r2SCAN predicts that an O atom (bonded to 2 Ga and 1 Zn; 2.02 Å from the defect) at interstitial H (charge +1; as a hydroxyl; nearest metals In at 2.6 Å, Zn at 2.7 Å, In at 2.8 Å, In at 2.8 Å and Ga at 2.9 Å) in amorphous 5:1:6 indium-gallium-zinc oxide (remark: such values missed their lab check; a learned potential made the glass) has an oxygen-17 quadrupolar coupling C_Q of 4.50 MHz and an asymmetry parameter of the nuclear quadrupole interaction of 0.79.